| Crystal | Symmetry | Case | Functional | Remark | Result |
|---|---|---|---|---|---|
| an extra Ni atom in amorphous SiOₓ with x = 1.75 | - | mean over cells' lowest sites | r2SCAN+rVV10 on r2SCAN geometries | not checked against measurements; the glass is a bond-switching model | (2+/+) charge transition level above the VBM 0.05 eV; (+/0) charge transition level above the VBM 1.55 eV; (0/−) charge transition level above the VBM 3.71 eV |
| monoclinic ZrO2 | P21/c | N on O's site, on the O site with 3 Zr neighbours at a mean 2.09 Å, net spin 1 μB at charge +4 and 0 μB at charge +3, in a metastable form at charge +3 | HISS | it has rearranged away from the named sites; one charge is never the lowest (negative U); this method missed its lab check | (4+/3+) charge transition level above the VBM 2.42 eV; (4+/3+) charge transition level below the CBM 3.72 eV |
| sapphire (Al2O3) | - | nearest-neighbor La_{Al}–Vac_{O} pair, spin-polarized, total moment 1 μB at charge state +1 and 0 μB at charge state 0 | HISS | this method missed its lab check | (+/0) charge transition level above the VBM 5.43 eV; (+/0) charge transition level below the CBM 4.01 eV |
| zircon-type HfSiO4 | - | point defect Cu_{i} | G0W0@r2SCAN + r2SCAN relaxation energies | a lower state may be missing; less sure for a partly filled d or f shell; a charge may not be stable; the carriers may be the host's own; an unsure finite-size correction; the host's gap may be too narrow; a doubtful quasiparticle; not converged with the cell's size; not checked against measurements | (3+/2+) charge transition level above the VBM 0.26 eV |